## a parallel bilayer of GaS in AbbA BccB stacking, under a vertical pressure of 1 GPa, sites lettered from the bottom, anions in capitals
optB86b-vdW results
remark: not checked against measurements
valence band maximum relative to the vacuum above: -6.049 eV
conduction band minimum relative to the vacuum above: -4.037 eV

## SnSSe/ZrS$_{2}$ heterobilayer (top/bottom) in AbC/BaC stacking, upper layer Se-Sn-S bottom to top, atomic planes listed from the bottom, A/B/C for anions, layers strained to share one in-plane unit cell
rev-vdW-DF2 results
remark: not checked against measurements
valence band maximum relative to the vacuum above: -6.354 eV
conduction band minimum relative to the vacuum above: -5.791 eV

## a bilayer of α-In2Se3-type In2S3 (fourfold side up) on α-In2Se3-type In2S3 (fourfold side down) in AbBcA BaCcB stacking, at +2% biaxial strain, sites lettered from the bottom, anions in capitals
r²SCAN+rVV10 results
remark: not checked against measurements
valence band maximum relative to the vacuum above (at 0.41 of the way from Γ to K): -5.631 eV
share of the valence band maximum on layer 1 from the bottom: 50 %
share of the valence band maximum on layer 2 from the bottom: 50 %
conduction band minimum relative to the vacuum above (at Γ): -4.459 eV
share of the conduction band minimum on layer 1 from the bottom: 54 %
share of the conduction band minimum on layer 2 from the bottom: 46 %

## 6-layer MoS$_{2}$ film with AbA CaC AbA CaC AbA BcB layer stacking, stacking notation starts at the bottom, capitals mark anions
HSE06 on r²SCAN+rVV10 geometries results
remark: not checked against measurements
valence band maximum relative to the vacuum above (at Γ): -5.809 eV
share of the valence band maximum on layer 1 from the bottom: 3 %
share of the valence band maximum on layer 2 from the bottom: 13 %
share of the valence band maximum on layer 3 from the bottom: 28 %
share of the valence band maximum on layer 4 from the bottom: 29 %
share of the valence band maximum on layer 5 from the bottom: 22 %

## a bilayer of BiTeBr (Br-Bi-Te from the bottom) on BiTeBr (Te-Bi-Br from the bottom) in AbC BcA stacking, sites lettered from the bottom, anions in capitals
DFT-LDA results
remark: not checked against measurements
valence band maximum relative to the vacuum above: -5.797 eV
conduction band minimum relative to the vacuum above: -4.356 eV